Simulation summary

pyrite-type As2Ni (space group Pa-3) was studied in r²SCAN, where its electric field gradient (EFG) Vzz at nickel nuclei equals -2.67 ×10²¹ V/m², its quadrupole asymmetry parameter for nickel equals 0.00, its Ni quadrupolar coupling constant CQ (absolute value) equals 10.4 MHz, its position of the highest-frequency peak in the nickel NQR spectrum equals 5.22 MHz, its electric field gradient (EFG) Vzz at arsenic nuclei equals 6.45 ×10²¹ V/m² and its quadrupole asymmetry parameter for arsenic equals 0.00. Within r²SCAN, NaGaNb(PO4)3 (space group R3c) is found to have an electric field gradient (EFG) Vzz at sodium nuclei of -0.95 ×10²¹ V/m², a quadrupole asymmetry parameter for sodium of 0.00, a Na quadrupolar coupling constant CQ (absolute value) of 2.38 MHz, a position of the highest-frequency peak in the sodium NQR spectrum of 1.19 MHz, an electric field gradient (EFG) Vzz at gallium nuclei of 0.189 ×10²¹ V/m² and a quadrupole asymmetry parameter for gallium of 0.00. Fe3Ir (space group R-3m) was studied in r²SCAN, where its λ at the reflectance dip equals 460 nm and its reflectance at the dip minimum equals 52 %. Within r²SCAN, Rh2Pt8Sb (space group C2/m) is found to have a magnetisation μ0M of 0.23 T and a spin polarization P at the Fermi energy of -9 %. Within r2SCAN+U+rVV10, CuCr2O7·2H2O (space group P2_1/c) is found to have a copper 3d occupation number per atom of 9.1, a centroid of the occupied Cu 3d PDOS (E_VBM = 0) of -2.94 eV, a chromium 3d occupation number per atom of 3.9, a centroid of the occupied Cr 3d PDOS (E_VBM = 0) of -3.77 eV, an oxygen 2p occupation number per atom of 4.7 and a centroid of the occupied O 2p PDOS (E_VBM = 0) of -2.66 eV. ordered ScGa2.5Al0.5 (space group Pbam) was studied in r²SCAN, where its aluminum 3p occupation number per atom equals 2.0 and its Al 3p-band center vs. EF (occupied states) equals -4.17 eV. Within r2SCAN+rVV10, CsMnPaSe4 (space group P21/m) is found to have a volume per atom of 30 Å3/atom. Ba2O9P2V (space group C2/c) was studied in r2SCAN+U, where its elastic modulus c46 equals -1.7 GPa.